First-principles data

* 4H-silicon carbide, interstitial H atom next to substitutional vanadium on the Si site, 4H polytype, charge 0, spin 1, on the quasi-cubic site of Si, about Cs symmetry, nucleus: C with 3 Si at 1.84 to 1.85 Å and 1 V at 2.00 Å, 2.0 Å from the atom with the most spin: HSE06 isotropic ¹³C hyperfine coupling constant -10.9 MHz, dipolar ¹³C hyperfine coupling constant T (A∥ = a_iso + 2T) 1.37 MHz, local spin population from Voronoi analysis -0.002 electrons, site-projected net spin of s character (PAW sphere) -0.003 electrons, integrated p spin density inside the atomic PAW sphere -0.014 electrons
* reaction Rh(acac)(cod)* → Rh(acac)* + cod* on Rh(211) precovered with 4.5 Si per nm², 1.78 nm² cell, acac: acetylacetonate, cod: 1,5-cyclooctadiene: optB88-vdW//rev-vdW-DF2 (remark: the same calculation in rev-vdW-DF2 missed its lab check on clean surfaces' barriers; the clean surface was searched harder than the layer; DFT didn't follow the whole path; it binds differently on the clean surface) change in transition-state energy from the clean surface, with both energies relative to the gas 0.82 eV
* O vacancy in the vicinity of the a-SiO2/a-Hf0.5Zr0.5O2 interface, 1.2 Å into the amorphous Hf0.5Zr0.5O2 from interface 1, total charge 0, reaction: the O vacancy + H2 → 2 H on its cations: HISS (remark: one path at one site in one model; may include a change elsewhere in the stack; the start differs between HSE06 and r2SCAN; not checked against measurements) E_IS − E(site⁰) − E(H2, gas) 0.23 eV
* gaseous PtMe3(NH2), name: amidotrimethylplatinum: ωB97X-D3(BJ) smallest platinum–carbon internuclear separation (central atom to ligand) 2.002 Å, longest center-to-ligand Pt–C distance 2.039 Å, R_Pt–N 1.970 Å, C-Pt-C bond angle (min.) 79 °, largest angle subtended at Pt by two C atoms 95 °, C-Pt-N bond angle (min.) 90 °